First-principles data

HISS predicts that C on O's site next to Si on Hf's site in monoclinic HfO2 (P21/c) (on the O site with 3 Hf neighbours at a mean 2.08 Å, net spin 1 μB at charge +3 and 0 μB at charge +2) (remark: it has rearranged away from the named sites; such barriers missed their lab check, and real ones can be far lower) has a classical electron capture barrier at charge +3 from the configuration coordinate diagram of 0.70 eV and an electron capture barrier from Marcus theory (initial charge state +3) of 0.48 eV.
HSE06 hybrid DFT gives a titanium vacancy in rutile (titanium dioxide) (total magnetic moment 1 μB for q = -3 and 0 μB for q = -4) (remark: one charge is never the lowest (negative U); an unsure charge correction; depends on the cell's size; such barriers missed their lab check, and real ones can be far lower) a classical electron capture barrier at charge -3 from the configuration coordinate diagram of 0.43 eV.
r2SCAN meta-GGA gives Ga on Al's site next to a vacancy of O in α-Al2O3 (R-3c) (net spin 1 μB at charge -1 and 0 μB at charge -2) (remark: a lower electronic state was found; such barriers missed their lab check, and real ones can be far lower) a classical electron capture barrier at charge -1 from the configuration coordinate diagram of 0.15 eV and an electron capture barrier from Marcus theory (initial charge state -1) of 0.14 eV.